DFT results

Task: estimate the HSE06 result for 6H-SiC (+1.5% shear strain between [1-100] and [11-20]).
Answer: calculated E<sub>gap</sub> 2.8 eV
As measured, unstrained SiC (6H, P63mc) has a band gap of 3.05 eV (298 K).

Q: What does PBEsol give for LiAg<sub>6</sub>Al [P4/mmm, tetragonal] (remark: without LO-TO splitting)?
A: The highest Γ-point phonon frequency is 316 cm⁻¹.